1. cubic NbRu2Mn intermetallic (Fm-3m, no. 225): DFT-PBE magnetization M 1.0 μB/atom